Simulation summary

crystal	space group	system	theory	remark	result
zinc-blende AlAs	-	interstitial Mg atom (Mg_i), at the energy minimum of the migration path	DFT (r2SCAN)	not checked against measurements	isotropic principal value of the elastic dipole (positive if it expands the crystal) (charge +2, Fermi level at the valence band top) 7.8 eV
sphalerite (ZnS)	-	interstitial Cr atom (Cr_i), at the energy minimum of the migration path	hybrid DFT (HSE06)	not checked against measurements	isotropic principal value of the elastic dipole (positive if it expands the crystal) (charge +1, Fermi level at the valence band top) 7.9 eV
ZB GaAs	-	Ir substituting for Ga (Ir_Ga), minimum-energy configuration at every charge state	hybrid DFT (HSE06)	the spin is unsure	isotropic principal value of the elastic dipole (positive if it expands the crystal) (charge -1, Fermi level at the valence band top) -0.5 eV
rock-salt TiC	#225	Nb substituting for Ti (Nb_Ti)	RPBE	not checked against measurements	isotropic principal value of the elastic dipole (positive if it expands the crystal) 3.4 eV